DFT results

Formula	Symmetry	System	Functional	Remark	Result	experiment
RbCsMgCl4	I4mm, tetragonal	-	DFT-PBEsol	doubtful	hole effective mass (harmonic mean over directions) 2.634 mₑ	-
ScAlO3	R3c, rhombohedral	-	DFT-PBEsol	-	hole effective mass (harmonic mean over directions) 1.096 mₑ; GH 103.3 GPa; E_Hill 262.4 GPa; elastic stiffness c11 382.5 GPa; elastic stiffness c12 177.3 GPa	ScAlO3 (perovskite, Pnma): shear modulus = 140 GPa (isotropic aggregate value)
Li2TiCl6	R-3, rhombohedral	-	r2SCAN+D3(BJ)	-	hole effective mass (harmonic mean over directions) 1.352 mₑ	-
Cs2RbNbSe3Te	Cm	-	DFT-HSE06	doubtful	hole effective mass (harmonic mean over directions) 2.840 mₑ	-
Cs2PoI6	I4/m, tetragonal	-	DFT-PBEsol	doubtful	hole effective mass (harmonic mean over directions) 0.992 mₑ	-
KRbCdSnCl6	R3, rhombohedral	-	TASK	-	hole effective mass (harmonic mean over directions) 0.897 mₑ	-
CuZnAlSe3	Cm, monoclinic	-	DFT-HSE06	doubtful	hole effective mass (harmonic mean over directions) 0.782 mₑ	-
CsRbCdCa2O4	Cm, monoclinic	-	mTASK	doubtful	hole effective mass (harmonic mean over directions) 2.756 mₑ	-
TlSeO3F	P21/m	-	DFT-PBEsol	-	hole effective mass (harmonic mean over directions) 1.456 mₑ; highest Γ-point phonon frequency of the simulation cell 793.2 cm⁻¹	-
HgZnSeTe	R3m, rhombohedral	-	DFT-HSE06	doubtful: the gap is so narrow that the bands may be inverted	hole effective mass (harmonic mean over directions) 0.097 mₑ	-
BaRaSe2	P4/mmm, tetragonal	1 + 1 superlattice	GAM	-	hole effective mass (harmonic mean over directions) 0.519 mₑ	-
ordered In0.2Al0.8Sb	R3m, rhombohedral	-	DFT-PBEsol	-	hole effective mass (harmonic mean over directions) 0.161 mₑ; GH 27.08 GPa; E_Hill 69.09 GPa; elastic stiffness c11 92.13 GPa; elastic stiffness c12 33.30 GPa	-